First-principles data

DD-RSH-CAM gives interstitial gold in Dy2O3 (Ia-3) a distance from the Au atom to its nearest neighbour, O (charge +5) of 1.99 Å, a distance from the Au atom to its nearest neighbour, O (charge +4) of 2.01 Å, a distance from the Au atom to its nearest neighbour, O (charge +3) of 2.01 Å, a distance from the Au atom to its nearest neighbour, O (charge +2) of 2.19 Å, a distance from the Au atom to its nearest neighbour, O (charge +1) of 1.99 Å and a distance from the Au atom to its nearest neighbour, O (charge -1) of 2.40 Å.